First-principles data

[r²SCAN] SrAg₂ZnSn intermetallic [#44]: D(EF) with spin-orbit interaction = 0.30 per eV per atom
[r2SCAN+rVV10] barium mercury plutonium telluride (BaHgPuTe₃) [#11]: D(EF) with spin-orbit interaction = 0.27 per eV per atom